Relaxed structures from a DFT study of these cases, among others:
- tricarbonyl(trimethylenemethane)ruthenium adsorbed on a full inhibitor layer of butylphosphonic acid (bound by BuPO3H2 → PC4H10O3* + H*; 2.8 per nm²) on wurtzite CoO(0001) with 5.7 bridging OH per nm² (a model of cobalt's native oxide)
- the reaction O-H* + Ru(tmm)(CO)3 → O-Ru(CO)3(tmm·H)* (Ru(tmm)(CO)3 = tricarbonyl(trimethylenemethane)ruthenium) at a full inhibitor layer of butylphosphonic acid (bound by BuPO3H2 → PC4H10O3* + H*; 2.8 per nm²) on wurtzite CoO(0001) with 5.7 bridging OH per nm² (a model of cobalt's native oxide)
- the reaction [C4H10O3P]* + Ru(tmm)(CO)3 → [C4H10O3P]Ru(tmm)(CO)2* + CO (Ru(tmm)(CO)3 = tricarbonyl(trimethylenemethane)ruthenium) at a full inhibitor layer of butylphosphonic acid (bound by BuPO3H2 → PC4H10O3* + H*; 2.8 per nm²) on wurtzite CoO(0001) with 5.7 bridging OH per nm² (a model of cobalt's native oxide)
- the reaction Ru(tmm)(CO)3 → Ru(tmm)(CO)2* + CO (Ru(tmm)(CO)3 = tricarbonyl(trimethylenemethane)ruthenium) at a full inhibitor layer of butylphosphonic acid (bound by BuPO3H2 → PC4H10O3* + H*; 2.8 per nm²) on wurtzite CoO(0001) with 5.7 bridging OH per nm² (a model of cobalt's native oxide)
- the reaction Ru(tmm)(CO)3 → C7H5O3Ru* + H* (by C-H scission, and then H2O leaves to the gas; Ru(tmm)(CO)3 = tricarbonyl(trimethylenemethane)ruthenium) at a full inhibitor layer of butylphosphonic acid (bound by BuPO3H2 → PC4H10O3* + H*; 2.8 per nm²) on wurtzite CoO(0001) with 5.7 bridging OH per nm² (a model of cobalt's native oxide)
- tricarbonyl(trimethylenemethane)ruthenium adsorbed on a full inhibitor layer of butylphosphonic acid (bound by BuPO3H2 → PC4H10O3* + H*; 2.8 per nm²), less one molecule per cell, on wurtzite CoO(0001) with 5.7 bridging OH per nm² (a model of cobalt's native oxide)
- the reaction O-H* + Ru(tmm)(CO)3 → O-Ru(CO)3(tmm·H)* (Ru(tmm)(CO)3 = tricarbonyl(trimethylenemethane)ruthenium) at a full inhibitor layer of butylphosphonic acid (bound by BuPO3H2 → PC4H10O3* + H*; 2.8 per nm²), less one molecule per cell, on wurtzite CoO(0001) with 5.7 bridging OH per nm² (a model of cobalt's native oxide)
- the reaction Ru(tmm)(CO)3 → Ru(tmm)(CO)2* + CO (Ru(tmm)(CO)3 = tricarbonyl(trimethylenemethane)ruthenium) at a full inhibitor layer of butylphosphonic acid (bound by BuPO3H2 → PC4H10O3* + H*; 2.8 per nm²), less one molecule per cell, on wurtzite CoO(0001) with 5.7 bridging OH per nm² (a model of cobalt's native oxide)

They can include metastable forms and reference structures, such as a clean host or a free molecule. Learned potentials proposed many of the starting structures, and made any amorphous part.

A slab (C23Co48H66O71P4Ru), relaxed in r2SCAN+rVV10 with the first 40 atoms held:
213
Lattice="12.7368 0 0 -6.3684 11.0304 0 0 0 30" pbc="T T F"
H 1.754 0.906 6
H 8.122 0.905 6.001
H 0.161 3.662 6
H 6.529 3.664 6.001
H -1.429 6.42 6.001
H 4.937 6.42 6
H -3.023 9.176 6.001
H 3.343 9.177 6.001
O 1.616 0.841 6.953
O 7.983 0.842 6.953
O 4.662 0.851 7.036
O 11.029 0.853 7.035
O 0.023 3.599 6.952
O 3.07 3.609 7.035
O 6.391 3.6 6.953
O 9.437 3.61 7.036
O -1.568 6.356 6.953
O 1.477 6.366 7.035
O 4.799 6.357 6.953
O 7.845 6.368 7.035
O -3.161 9.113 6.953
O -0.115 9.124 7.035
O 3.206 9.114 6.953
O 6.253 9.125 7.036
Co -0.131 1.685 7.573
Co 6.237 1.686 7.574
Co -1.722 4.443 7.574
Co 4.645 4.444 7.575
Co -3.314 7.199 7.574
Co 3.053 7.201 7.575
Co -4.906 9.958 7.574
Co 1.461 9.959 7.574
Co 3.227 1.888 7.74
Co 9.595 1.89 7.74
Co 1.635 4.645 7.739
Co 8.002 4.647 7.74
Co 0.044 7.403 7.741
Co 6.411 7.405 7.74
Co -1.549 10.16 7.74
Co 4.818 10.162 7.739
O -0.027 1.848 9.528
O 6.32 1.857 9.528
O -1.622 4.601 9.524
O 3.153 7.35 9.535
O -3.209 7.356 9.529
O 1.548 10.104 9.536
O 4.736 4.572 9.552
O -4.83 10.109 9.554
O 3.103 1.836 9.679
O 9.487 1.827 9.664
O 1.556 4.582 9.678
O 7.889 4.572 9.677
O -0.024 7.332 9.681
O 6.31 7.345 9.681
O -1.661 10.063 9.677
O 4.728 10.076 9.667
Co 4.735 0.916 10.208
Co 7.87 0.903 10.222
Co 11.121 0.919 10.219
Co -0.066 3.67 10.249
Co 9.532 3.695 10.249
Co -1.652 6.416 10.246
Co 3.112 9.165 10.246
Co 1.505 0.897 10.277
Co 3.154 3.688 10.33
Co 6.289 3.654 10.306
Co 1.589 6.43 10.314
Co 4.701 6.399 10.251
Co 7.944 6.442 10.25
Co -3.281 9.158 10.28
Co -0.027 9.189 10.284
Co 6.334 9.199 10.322
O 4.697 0.89 12.137
O 11.064 0.911 12.143
O 7.897 0.879 12.173
O -0.014 3.655 12.191
O 9.531 3.692 12.191
O 4.739 6.338 12.208
O -1.595 6.379 12.187
O 7.937 6.451 12.187
O -3.295 9.112 12.245
O -0.059 9.192 12.246
O 3.16 9.156 12.201
O 1.528 0.885 12.256
O 6.371 3.605 12.28
O 3.122 3.689 12.291
O 1.603 6.437 12.253
O 6.249 9.197 12.283
Co -0.072 1.832 12.806
Co 3.131 1.831 12.849
Co 6.306 1.761 12.842
Co 9.476 1.861 12.771
Co 7.951 4.616 12.843
Co -0.023 7.343 12.84
Co 6.297 7.319 12.798
Co -1.691 10.075 12.801
Co 1.584 10.07 12.816
Co 4.75 4.524 12.947
Co -1.583 4.556 12.92
Co -3.177 7.287 12.911
Co 3.194 7.317 12.911
Co -4.872 10.077 12.91
Co 4.668 10.143 12.925
Co 1.54 4.602 12.994
O 6.099 1.177 14.747
O 9.571 1.589 14.724
O -0.634 1.996 14.684
O 6.791 7.308 14.701
O 3.393 7.777 14.744
O -1.942 10.331 14.748
O 3.625 1.727 14.759
O -1.95 4.629 14.846
O 1.013 4.876 14.792
O 8.269 5.008 14.763
O -2.882 6.984 14.841
O -0.001 7.174 14.813
O 1.621 10.393 14.806
O 4.794 10.683 14.843
H 8.681 0.054 14.925
O 5.066 4.591 14.852
H 0.402 6.213 14.939
O -4.657 9.959 14.89
H 0.807 10.94 14.941
H 7.164 6.456 15.004
H -3.702 9.808 15.046
H 0.34 4.249 15.087
H -0.932 7.147 15.1
P 4.693 0.733 15.247
P 10.95 1.138 15.241
P -3.099 5.525 15.301
H 5.663 3.997 15.373
H 6.307 7.758 15.43
H -4.864 10.794 15.417
H 4.717 5.29 15.527
H 0.683 1.625 15.697
H 2.224 1.571 15.748
H 7.553 3.783 15.833
H 6.856 2.406 15.856
H 4.991 9.457 15.857
O 1.424 1.19 16.169
P 3.871 7.598 16.178
O 6.883 3.262 16.318
O 5.111 8.61 16.373
O 4.379 6.247 16.571
H -1.371 8.972 16.683
H 2.116 9.04 16.867
C 4.713 0.769 17.036
C 10.974 1.316 17.027
H 2.487 3.399 17.012
C 9.485 5.482 17.089
H 7.338 5.731 17.077
H 8.884 1.816 17.217
H 11.372 2.322 17.205
H 0.26 10.8 17.223
H 5.013 1.787 17.304
H 8.229 7.226 17.312
H 1.821 7.36 17.279
C 2.583 8.148 17.295
H 11.71 0.616 17.432
H 3.683 0.656 17.385
H 9.493 4.425 17.383
H -2.357 5.944 17.522
H 9.25 0.15 17.64
C 8.206 6.164 17.582
C 9.619 1.18 17.721
C -1.262 9.338 17.706
C -0.728 10.77 17.698
C 2.927 3.812 17.91
H 0.275 3.945 17.907
H 3.999 3.963 17.895
H -3.417 9.656 17.91
H -0.509 8.704 18.183
C -2.584 9.205 18.454
H -2.838 8.158 18.614
H 5.796 0.062 18.732
C 2.14 4.691 18.711
C 3.094 8.391 18.714
H 3.806 9.224 18.711
C 0.749 4.361 18.788
H 5.846 6.329 18.937
O 0.908 0.253 19
C 7.979 6.016 19.081
H 3.655 7.516 19.056
C 9.7 1.588 19.19
H 10.159 2.583 19.249
C 1.383 1.265 19.251
H 7.649 2.271 19.322
H 7.928 4.948 19.325
H 6.751 7.788 19.322
H 1.387 9.538 19.333
H -2.533 9.686 19.436
H 0.111 4.923 19.46
C 6.694 6.712 19.511
H 8.835 6.419 19.635
H 10.379 0.912 19.723
H 1.279 7.834 19.717
C 1.97 8.686 19.698
Ru 2.138 2.929 19.828
H 7.887 0.62 19.889
C 8.336 1.615 19.864
C 2.74 5.082 19.948
H 3.813 5.232 19.979
C 3.813 2.191 20.364
O 4.843 1.772 20.644
H 6.492 6.567 20.574
H 2.157 5.654 20.659
H 8.403 1.971 20.893
C 2.484 8.972 21.101
H 3.148 9.84 21.102
C 1.255 2.897 21.524
H 3.054 8.124 21.488
H 1.669 9.176 21.797
O 0.729 2.923 22.541

A slab (C23Co48H66O71P4Ru), relaxed in r2SCAN+rVV10 with the first 40 atoms held:
213
Lattice="12.7368 0 0 -6.3684 11.0304 0 0 0 30" pbc="T T F"
H 1.754 0.906 6
H 8.122 0.905 6.001
H 0.161 3.662 6
H 6.529 3.664 6.001
H -1.429 6.42 6.001
H 4.937 6.42 6
H -3.023 9.176 6.001
H 3.343 9.177 6.001
O 1.616 0.841 6.953
O 7.983 0.842 6.953
O 4.662 0.851 7.036
O 11.029 0.853 7.035
O 0.023 3.599 6.952
O 3.07 3.609 7.035
O 6.391 3.6 6.953
O 9.437 3.61 7.036
O -1.568 6.356 6.953
O 1.477 6.366 7.035
O 4.799 6.357 6.953
O 7.845 6.368 7.035
O -3.161 9.113 6.953
O -0.115 9.124 7.035
O 3.206 9.114 6.953
O 6.253 9.125 7.036
Co -0.131 1.685 7.573
Co 6.237 1.686 7.574
Co -1.722 4.443 7.574
Co 4.645 4.444 7.575
Co -3.314 7.199 7.574
Co 3.053 7.201 7.575
Co -4.906 9.958 7.574
Co 1.461 9.959 7.574
Co 3.227 1.888 7.74
Co 9.595 1.89 7.74
Co 1.635 4.645 7.739
Co 8.002 4.647 7.74
Co 0.044 7.403 7.741
Co 6.411 7.405 7.74
Co -1.549 10.16 7.74
Co 4.818 10.162 7.739
O 6.345 1.849 9.526
O -0.02 1.853 9.529
O -1.646 4.609 9.531
O 3.121 7.337 9.544
O -3.215 7.354 9.526
O -4.798 10.119 9.538
O 1.543 10.101 9.548
O 4.696 4.596 9.553
O 3.117 1.839 9.682
O 9.482 1.85 9.665
O 1.515 4.557 9.671
O 7.902 4.566 9.677
O -0.048 7.33 9.677
O 6.269 7.331 9.665
O -1.594 10.055 9.683
O 4.732 10.08 9.672
Co 4.753 0.913 10.183
Co 11.115 0.941 10.198
Co 6.272 3.669 10.236
Co 7.918 6.446 10.209
Co -3.241 9.169 10.23
Co 3.108 9.158 10.231
Co 1.511 0.904 10.268
Co 7.897 0.899 10.251
Co -0.109 3.673 10.298
Co 3.115 3.695 10.332
Co 9.541 3.701 10.323
Co -1.654 6.414 10.284
Co 1.542 6.404 10.312
Co 4.672 6.41 10.281
Co 6.361 9.186 10.26
Co 0.007 9.151 10.362
O 4.718 0.886 12.124
O 11.062 0.933 12.125
O 7.855 6.471 12.137
O 1.552 0.86 12.248
O 7.952 0.888 12.205
O -0.144 3.642 12.218
O 6.238 3.632 12.2
O -1.66 6.437 12.214
O 1.525 6.359 12.229
O -3.187 9.17 12.198
O 3.212 9.151 12.202
O 6.386 9.179 12.208
O 3.054 3.685 12.297
O 9.503 3.726 12.256
O 4.733 6.411 12.262
O 0.035 9.123 12.328
Co 4.781 10.131 12.748
Co -0.054 1.832 12.764
Co 3.147 1.82 12.807
Co 6.325 1.795 12.755
Co 7.826 4.62 12.821
Co -3.246 7.32 12.773
Co 3.1 7.297 12.815
Co -1.578 10.09 12.773
Co 1.643 10.089 12.834
Co 9.543 1.875 12.94
Co 4.67 4.575 12.873
Co 6.323 7.36 12.925
Co -4.77 10.062 12.886
Co -1.717 4.633 13.129
Co 1.44 4.559 13.098
Co -0.037 7.259 13.125
O -0.13 5.435 14.105
O 8.118 2.911 14.301
O 7.519 5.486 14.648
O 2.359 7.522 14.606
O 6.113 1.39 14.74
O 5.321 10.397 14.657
O 10.019 1.22 14.824
O 3.57 1.697 14.784
O -0.249 1.778 14.755
H 8.802 3.397 14.82
O -3.378 7.222 14.809
O -1.773 10.43 14.799
H 8.893 0.178 14.916
H 7.45 2.518 14.892
O 5.031 4.637 14.869
H 5.988 4.876 14.946
O 6.102 7.925 14.86
H 5.864 8.884 14.935
O -4.377 9.766 14.883
O 1.738 10.564 14.854
H 7.33 0.13 14.973
O 1.716 3.592 14.958
O 9.91 4.754 14.997
O -0.78 7.943 14.969
H -4.318 8.795 15.023
H -3.432 10.044 14.973
H 0.947 2.99 15.086
H 2.502 3.015 15.067
H -0.144 5.462 15.065
H -1.688 7.575 15.078
H -0.921 8.905 15.073
P 11.436 0.77 15.235
P 4.76 0.871 15.263
P 8.867 5.836 15.302
H 4.576 5.353 15.392
H 5.425 7.445 15.413
P 2.817 7.365 16.048
H 2.341 9.446 16.118
O 4.178 6.734 16.238
H 1.535 5.447 16.414
O 2.821 8.82 16.706
H 0.62 6.92 16.771
C 1.579 6.413 16.929
C 11.487 0.712 17.022
H 6.827 4.656 16.995
H 0.121 10.466 17.044
C 4.869 0.874 17.056
C 8.56 5.939 17.07
H -1.474 2.864 17.19
H 8.03 6.882 17.244
H -0.199 0.606 17.299
H 7 1.101 17.265
H 4.064 0.244 17.443
H 4.679 1.894 17.407
H 4.603 10.835 17.352
C 6.23 0.374 17.55
H 9.8 1.956 17.495
H 8.297 3.84 17.512
C 7.728 4.774 17.605
H -3.216 6.005 17.589
C 10.881 1.957 17.674
H 7.08 9.046 17.691
O -1.972 8.365 17.849
H 1.941 0.105 17.884
C 1.85 6.195 18.414
H 0.683 4.394 18.496
H 2.826 5.712 18.539
C -2.707 8.68 18.671
C 6.909 9.067 18.763
H -0.2 5.84 18.944
H 1.91 7.159 18.931
C 1.758 0.104 18.952
H 5.539 3.742 18.983
H 1.791 10.07 18.995
C 6.291 0.14 19.054
C 7.314 4.98 19.055
C 0.767 5.334 19.055
H 6.766 5.925 19.133
H 6.2 8.342 19.144
C 11.154 2.022 19.172
H 8.348 0.757 19.339
H -0.503 2.119 19.336
H -0.709 10.315 19.306
H -2.051 4.128 19.384
H 2.008 1.017 19.48
H 6.992 2.89 19.512
C -5.667 10.307 19.451
C 1.347 10.915 19.527
H 5.863 0.999 19.581
H 10.862 1.072 19.636
C 6.454 3.839 19.575
H 9.338 3.049 19.743
H 8.206 5.086 19.678
C 10.419 3.172 19.843
Ru -3.949 9.27 19.998
C 1.033 5.039 20.524
H 6.166 3.989 20.617
H 1.982 4.512 20.65
H 1.383 10.704 20.598
H 10.646 3.236 20.909
C -5.769 10.245 20.874
H 0.246 4.421 20.959
C -4.068 7.654 21.018
H 1.091 5.962 21.106
C -2.693 10.105 21.172
H 6.27 9.545 21.317
H 0.817 0.104 21.453
O 8.573 6.729 21.685
O -1.984 10.642 21.892

A slab (C23Co48H66O71P4Ru), relaxed in r2SCAN+rVV10 with the first 40 atoms held:
213
Lattice="12.7368 0 0 -6.3684 11.0304 0 0 0 30" pbc="T T F"
H 1.754 0.906 6
H 8.122 0.905 6.001
H 0.161 3.662 6
H 6.529 3.664 6.001
H -1.429 6.42 6.001
H 4.937 6.42 6
H -3.023 9.176 6.001
H 3.343 9.177 6.001
O 1.616 0.841 6.953
O 7.983 0.842 6.953
O 4.662 0.851 7.036
O 11.029 0.853 7.035
O 0.023 3.599 6.952
O 3.07 3.609 7.035
O 6.391 3.6 6.953
O 9.437 3.61 7.036
O -1.568 6.356 6.953
O 1.477 6.366 7.035
O 4.799 6.357 6.953
O 7.845 6.368 7.035
O -3.161 9.113 6.953
O -0.115 9.124 7.035
O 3.206 9.114 6.953
O 6.253 9.125 7.036
Co -0.131 1.685 7.573
Co 6.237 1.686 7.574
Co -1.722 4.443 7.574
Co 4.645 4.444 7.575
Co -3.314 7.199 7.574
Co 3.053 7.201 7.575
Co -4.906 9.958 7.574
Co 1.461 9.959 7.574
Co 3.227 1.888 7.74
Co 9.595 1.89 7.74
Co 1.635 4.645 7.739
Co 8.002 4.647 7.74
Co 0.044 7.403 7.741
Co 6.411 7.405 7.74
Co -1.549 10.16 7.74
Co 4.818 10.162 7.739
O -0.02 1.847 9.529
O 6.347 1.84 9.526
O -1.646 4.601 9.532
O -3.214 7.347 9.527
O 3.123 7.329 9.544
O -4.797 10.111 9.538
O 1.544 10.092 9.549
O 4.699 4.589 9.553
O 3.119 1.832 9.682
O 9.483 1.842 9.665
O 1.517 4.55 9.671
O 7.905 4.557 9.677
O -0.047 7.323 9.677
O 6.272 7.323 9.665
O -1.593 10.047 9.682
O 4.734 10.072 9.672
Co 4.755 0.904 10.184
Co 11.116 0.934 10.198
Co 6.274 3.66 10.236
Co 7.92 6.436 10.209
Co 3.11 9.149 10.233
Co -3.239 9.161 10.23
Co 1.512 0.895 10.266
Co 7.9 0.889 10.251
Co -0.107 3.666 10.297
Co 3.117 3.688 10.331
Co 9.543 3.692 10.326
Co -1.653 6.406 10.283
Co 1.543 6.397 10.312
Co 4.675 6.402 10.282
Co 6.363 9.177 10.261
Co 0.007 9.143 10.364
O 4.722 0.878 12.124
O 11.065 0.926 12.125
O 7.856 6.461 12.137
O 1.551 0.854 12.247
O 7.952 0.881 12.206
O -0.14 3.638 12.217
O 6.241 3.627 12.2
O -1.659 6.431 12.214
O 1.525 6.352 12.229
O 3.212 9.146 12.204
O -3.188 9.165 12.198
O 6.387 9.168 12.209
O 3.057 3.678 12.295
O 9.508 3.715 12.259
O 4.732 6.405 12.264
O 0.034 9.113 12.33
Co 4.783 10.123 12.747
Co -0.053 1.828 12.765
Co 3.149 1.811 12.801
Co 6.327 1.79 12.756
Co 7.832 4.61 12.821
Co -3.246 7.314 12.769
Co 3.099 7.292 12.816
Co -1.578 10.082 12.775
Co 1.64 10.081 12.836
Co 9.545 1.864 12.943
Co 4.671 4.569 12.872
Co 6.325 7.349 12.927
Co -4.772 10.056 12.888
Co -1.713 4.626 13.128
Co 1.444 4.551 13.098
Co -0.037 7.249 13.128
O -0.128 5.427 14.106
O 8.124 2.901 14.302
O 7.516 5.474 14.648
O 2.351 7.516 14.606
O 6.112 1.389 14.741
O 5.339 10.393 14.65
O 10.017 1.199 14.824
O 3.567 1.688 14.778
O -0.256 1.783 14.754
H 8.806 3.392 14.82
O -3.384 7.216 14.804
O -1.768 10.424 14.801
H 8.888 0.162 14.919
H 7.455 2.511 14.894
O 5.028 4.625 14.869
H 5.986 4.864 14.947
O 6.103 7.916 14.861
H 5.87 8.876 14.934
O -4.373 9.757 14.883
O 1.728 10.553 14.857
H 7.323 0.124 14.975
O 1.72 3.584 14.956
O 9.908 4.749 15.001
O -0.785 7.934 14.974
H -4.311 8.785 15.019
H -3.43 10.038 14.973
H 0.949 2.987 15.088
H 2.504 3.002 15.062
H -0.147 5.458 15.066
H -1.695 7.57 15.077
H -0.922 8.897 15.078
P 11.439 0.762 15.233
P 4.759 0.867 15.261
P 8.863 5.829 15.301
H 4.572 5.343 15.389
H 5.422 7.439 15.411
P 2.813 7.356 16.047
H 2.331 9.436 16.124
O 4.176 6.729 16.23
H 1.528 5.439 16.402
O 2.816 8.81 16.708
H 0.623 6.91 16.793
C 1.582 6.398 16.93
C 11.494 0.699 17.019
H 6.822 4.664 17.027
C 4.862 0.878 17.054
C 8.561 5.943 17.069
H 0.1 10.454 17.068
H -1.46 2.85 17.197
H 8.03 6.886 17.238
H -0.192 0.59 17.293
H 6.995 1.088 17.268
H 4.609 10.821 17.347
H 4.052 0.254 17.441
H 4.677 1.901 17.397
H 9.809 1.946 17.496
H 8.3 3.845 17.519
C 6.217 0.372 17.559
C 7.735 4.781 17.619
H -3.212 6.014 17.581
C 10.891 1.942 17.676
H 7.052 9.001 17.74
H 1.943 0.048 17.876
O -1.986 8.343 17.906
C 1.876 6.153 18.406
H 0.677 4.372 18.475
H 2.847 5.656 18.506
C -2.727 8.659 18.721
C 6.883 9.055 18.81
C 1.758 0.082 18.944
H 1.959 7.107 18.939
H -0.167 5.822 18.982
H 1.723 10.022 19.041
C 6.264 0.159 19.066
H 5.575 3.756 19.058
C 7.351 4.994 19.077
C 0.793 5.296 19.055
C 11.162 1.999 19.175
H 6.805 5.94 19.162
H 6.166 8.35 19.213
H 8.341 0.708 19.35
H -0.495 2.084 19.341
H -0.766 10.361 19.327
H 2.017 1.008 19.444
H -2.016 4.109 19.397
C -5.678 10.313 19.464
H 5.862 1.04 19.577
H 10.86 1.051 19.635
H 7.041 2.907 19.553
C 6.505 3.857 19.625
C 1.307 10.894 19.553
H 9.357 3.046 19.743
H 8.257 5.107 19.679
C 10.439 3.154 19.849
Ru -3.972 9.271 20.038
C 1.091 4.959 20.508
H 2.029 4.404 20.595
H 1.329 10.704 20.628
H 6.244 4.012 20.673
H 10.661 3.209 20.917
C -5.779 10.29 20.889
H 0.299 4.352 20.951
H 1.192 5.866 21.109
C -4.115 7.67 21.081
C -2.71 10.113 21.201
H 0.818 0.162 21.442
H 6.25 9.613 21.351
O 8.509 6.749 21.75
O -1.995 10.649 21.915

A slab (C16Co48H60O68P4), relaxed in r2SCAN+rVV10 with the first 40 atoms held:
196
Lattice="12.7368 0 0 -6.3684 11.0304 0 0 0 30" pbc="T T F"
H 1.754 0.906 6
H 8.122 0.905 6.001
H 0.161 3.662 6
H 6.529 3.664 6.001
H -1.429 6.42 6.001
H 4.937 6.42 6
H -3.023 9.176 6.001
H 3.343 9.177 6.001
O 1.616 0.841 6.953
O 7.983 0.842 6.953
O 4.662 0.851 7.036
O 11.029 0.853 7.035
O 0.023 3.599 6.952
O 3.07 3.609 7.035
O 6.391 3.6 6.953
O 9.437 3.61 7.036
O -1.568 6.356 6.953
O 1.477 6.366 7.035
O 4.799 6.357 6.953
O 7.845 6.368 7.035
O -3.161 9.113 6.953
O -0.115 9.124 7.035
O 3.206 9.114 6.953
O 6.253 9.125 7.036
Co -0.131 1.685 7.573
Co 6.237 1.686 7.574
Co -1.722 4.443 7.574
Co 4.645 4.444 7.575
Co -3.314 7.199 7.574
Co 3.053 7.201 7.575
Co -4.906 9.958 7.574
Co 1.461 9.959 7.574
Co 3.227 1.888 7.74
Co 9.595 1.89 7.74
Co 1.635 4.645 7.739
Co 8.002 4.647 7.74
Co 0.044 7.403 7.741
Co 6.411 7.405 7.74
Co -1.549 10.16 7.74
Co 4.818 10.162 7.739
O 6.355 1.85 9.526
O -0.025 1.855 9.528
O -1.65 4.607 9.534
O -3.213 7.348 9.526
O 3.12 7.336 9.543
O -4.794 10.119 9.532
O 4.705 4.593 9.553
O 1.539 10.107 9.551
O 3.125 1.84 9.681
O 9.481 1.85 9.667
O 1.512 4.556 9.67
O 7.909 4.56 9.679
O -0.048 7.332 9.678
O 6.271 7.325 9.665
O -1.587 10.053 9.683
O 4.727 10.084 9.671
Co 4.764 0.913 10.177
Co 11.112 0.945 10.203
Co 6.279 3.667 10.246
Co 7.92 6.439 10.209
Co -3.236 9.166 10.218
Co 3.102 9.159 10.228
Co 6.361 9.185 10.24
Co 1.512 0.906 10.251
Co 7.901 0.9 10.267
Co -0.112 3.674 10.301
Co 3.118 3.699 10.323
Co 9.543 3.696 10.339
Co -1.651 6.412 10.289
Co 1.541 6.403 10.31
Co 4.671 6.408 10.28
Co 0.011 9.149 10.373
O 4.738 0.89 12.118
O 11.063 0.938 12.132
O 7.853 6.459 12.139
O 1.556 0.863 12.226
O 7.964 0.894 12.225
O -0.145 3.64 12.222
O 6.249 3.629 12.213
O -1.654 6.441 12.22
O 1.516 6.354 12.225
O 3.202 9.149 12.198
O -3.183 9.169 12.183
O 6.383 9.175 12.184
O 3.057 3.693 12.286
O 9.508 3.719 12.275
O 4.721 6.409 12.261
O 0.044 9.122 12.342
Co 4.777 10.125 12.724
Co -0.045 1.829 12.763
Co 3.153 1.822 12.77
Co 6.335 1.794 12.781
Co 7.835 4.615 12.84
Co -3.249 7.321 12.761
Co 3.088 7.295 12.81
Co -1.574 10.091 12.757
Co 4.675 4.572 12.874
Co 6.318 7.359 12.904
Co -4.772 10.062 12.853
Co 1.648 10.095 12.859
Co 9.56 1.87 12.979
Co -1.712 4.637 13.137
Co 1.441 4.558 13.096
Co -0.029 7.261 13.151
O -0.128 5.437 14.114
O 8.142 2.896 14.335
O 2.292 7.559 14.582
O 5.324 10.372 14.624
O 3.57 1.718 14.738
O 7.53 5.473 14.672
O 6.109 1.388 14.775
O -0.194 1.735 14.755
O -3.384 7.233 14.793
O 6.117 7.918 14.835
O -4.402 9.788 14.845
O -1.794 10.437 14.777
O 10.068 1.224 14.881
H 7.47 2.516 14.929
H 8.816 3.4 14.85
O 5.032 4.633 14.87
H 5.882 8.879 14.906
H -3.454 10.047 14.943
O 1.749 10.596 14.879
H 7.338 0.16 15
H 8.91 0.2 14.951
H 2.514 3.024 15.044
O 1.723 3.599 14.952
O 9.925 4.77 15.018
H 5.989 4.87 14.958
O -0.805 7.951 14.998
H -4.376 8.822 15.012
H 0.963 2.986 15.08
H -0.148 5.452 15.074
H -1.722 7.59 15.061
H -0.947 8.916 15.064
P 11.487 0.735 15.241
P 4.734 0.876 15.249
P 8.877 5.85 15.31
H 4.57 5.361 15.37
H 5.424 7.447 15.375
P 2.786 7.382 16.012
H 2.321 9.465 16.115
O 4.153 6.754 16.154
H 1.532 5.444 16.403
O 2.793 8.824 16.694
H 0.625 6.903 16.831
C 1.595 6.404 16.928
C 11.61 0.601 17.025
C 4.751 0.869 17.044
H 7.03 4.505 17.076
C 8.586 5.993 17.079
H -0.122 10.333 17.105
H 7.934 6.863 17.218
H -0.073 0.41 17.252
H -1.187 2.749 17.306
H 4.676 10.746 17.332
H 3.87 0.31 17.375
H 6.879 0.918 17.365
H 4.627 1.902 17.385
C 6.037 0.257 17.604
H 10.025 1.938 17.579
H 8.606 3.888 17.555
H -3.2 6.207 17.577
C 11.104 1.85 17.747
C 7.926 4.742 17.66
H 2.945 5.686 18.44
C 1.963 6.169 18.39
H 0.809 4.365 18.546
H 2.063 7.127 18.913
C 5.999 0.02 19.109
H 5.859 3.52 19.074
C 7.526 4.899 19.122
C 0.931 5.302 19.103
H -0.043 5.805 19.068
H 1.296 9.66 19.117
C 11.387 1.82 19.244
H 6.891 5.785 19.224
H -1.146 10.312 19.336
H -0.266 1.824 19.406
H 8.121 0.292 19.46
H 7.388 2.771 19.529
H 5.706 0.944 19.617
C 6.782 3.675 19.639
H -1.655 3.943 19.557
C 0.978 10.569 19.632
H 11.019 0.876 19.663
H 8.418 5.083 19.73
H 9.658 2.956 19.879
C 10.745 2.991 19.974
C 1.308 5.001 20.546
H 2.266 4.478 20.596
H 6.516 3.773 20.692
H 0.946 10.363 20.703
H 10.984 2.986 21.039
H 0.559 4.377 21.036
H 1.407 5.923 21.125
